First-principles data

At the rev-vdW-DF2 level, an ordered monolayer of the sulfonic acid C18H38O3S (R-SO3H → RSO3* + ½ H2, R = octadecyl) on bare Al(111) surface (packing density 4.15 molecules/nm², 2 per supercell) (remark: not checked against measurements) shows a work function of the uncoated surface of 4.25 eV. At the RPBE ΔSCF on r2SCAN+rVV10 geometries level, a surface Pd atom (bonded to 9 Pd, and to Ga of the adsorbate; level with the adsorbate-free surface's top heavy atom; one of 3 alike) beside reacted GaMe3 (split into CH3Ga (on Pd) and 2 × CH3 (on Pd)) on clean Pd(111) surface (adsorbed at a surface density of 0.95 × 10¹⁴ per cm²) (remark: its lab check passed, but had no case like this; other products may be lower) shows a core-level Pd 3d5/2 binding energy (from the Fermi level, calibrated to one measured line) of 335.32 eV and a core-level Pd 3d5/2 binding-energy shift (relative to the substrate's own line) of 0.24 eV.